CdSn₄Te₅ (I4/m) was studied in PET-OMAD-S (machine-learned potential), where its elastic constant C44 equals 10.34 GPa, its Poisson's ratio (Hill average) equals 0.295, its longitudinal speed of sound in a polycrystal equals 3.206 km/s, its transverse speed of sound in a polycrystal equals 1.730 km/s and its elastic Debye temperature equals 184.8 K.

Co₂AlSi₂ (P3̄m1) was studied in GAM, where its density of states within about 0.4 eV of the Fermi level equals 0.345 states/eV per atom.

Within PBEsol, the NaTmS₂O₈ (010) surface (P2₁/m) (slab thickness = 10.3 Å) is found to have a largest spin moment on one atom of 1.822 μB.

Within r²SCAN, a neutral missing selenium atom (6-fold site) in In₆Se₃S₂ (C2/m) (33-atom host supercell) is found to have a mean outward shift of the defect site's first shell of neighbours of -0.271 Å and a largest shift of a host atom of 1.059 Å.

Cs2CdAsH (P21/m) was studied in optB88-vdW, where its calculated band gap equals 1.35 eV.

Y4AlZn5 (Amm2) was studied in PBEsol, where its volume equals 20.8 Å³/atom.

A neutral lanthanum self-interstitial in La₂Ru₃CoGa₄ (P4̄m2) (30-atom host supercell) was studied in r²SCAN (remark: doubtful: two programs disagree under PBEsol), where its largest spin moment on one atom equals 1.629 μB.

Within r²SCAN+rVV10, a neutral missing sulfur atom (next to 1 Au and 3 Cr) in AuCr₄GaS₈ (F4̄3m) (28-atom host supercell) (remark: not the ground state; doubtful: the moment doesn't fit the electron count, so bands are partly filled on this k-mesh) is found to have a net spin moment of the cell of 25.49 μB and a largest spin moment on one atom of 3.214 μB.

TiSn₂ (Fddd) was studied in r²SCAN, where its volume equals 22.4 Å³/atom.

Within SCAN+rVV10, selenium on the antimony site (next to 3 Al and 1 Ga) in ordered Ga₀.₆₂₅Al₀.₃₇₅Sb (Cmm2) (1 of 16 replaced) (remark: doubtful: it includes the strain energy of another functional's geometry) is found to have a substitution energy of -0.18 eV.

Ta₁₆Ru₂C₉ (C2/m) (intermediate pair configuration) was studied in r²SCAN, where its density of states within about 0.4 eV of the Fermi level equals 0.365 states/eV per atom.

Within r²SCAN, iron on the platinum site in RhPtSi (F4̄3m) (1 of 8 replaced) is found to have a substitution energy of 1.59 eV.

Within MEAM (force field), Mn₂Fe₅Co (I4mm) is found to have an elastic constant C44 of 112.4 GPa, a Poisson's ratio (Hill average) of 0.315, a longitudinal speed of sound in a polycrystal of 5.791 km/s, a transverse speed of sound in a polycrystal of 3.008 km/s and an elastic Debye temperature of 441.5 K.

Hf₂TiSiGe (Pmc2₁) was studied in PET-OMat-S (machine-learned potential), where its energy of formation equals -0.74 eV/atom.

Within HSE06, the (110) surface of Pb4GeTe5 (I4) (14.2 Å film) is found to have a surface energy of 0.22 J/m2.

In the lab, FeB (Pnma) shows a Poisson's ratio of 0.15. In the lab, FeB (orthorhombic, Pnma) shows a Young's modulus of 600 GPa. Within PET-OMat-S (machine-learned potential), FeB (iron monoboride) (Cmcm) is found to have a shear modulus (Hill average) of 155.7 GPa, a Young's modulus (Hill average) of 386.9 GPa, a Poisson's ratio (Hill average) of 0.242, a longitudinal speed of sound in a polycrystal of 8.120 km/s, a transverse speed of sound in a polycrystal of 4.734 km/s and an elastic Debye temperature of 782.8 K.